transition-state theory on r2SCAN+rVV10 predicts that the reaction CoCp(CO)2 → Co(CO)2* + C5H5* (CoCp(CO)2 = dicarbonyl(cyclopentadienyl)cobalt) on a-HfO₂ with a surface OH coverage of 6.7 per nm² (1.19 nm² cell, gas at 10 Pa) (remark: this method missed its lab check on sticking probabilities; a lower path may exist; one patch of a glass that a learned potential made; the product can fall back, so it assumes a further step that takes 1 s; the saddle may be that of another motion; with estimated vibrations) has a log10 of the net rate per site in s⁻¹, ignoring competing reactions (150 °C) of -20.3, a log10 of the net rate per site in s⁻¹, ignoring competing reactions (250 °C) of -19.0, a log10 of the net rate per site in s⁻¹, ignoring competing reactions (350 °C) of -18.2 and a log10 of the net rate per site in s⁻¹, ignoring competing reactions (450 °C) of -17.6.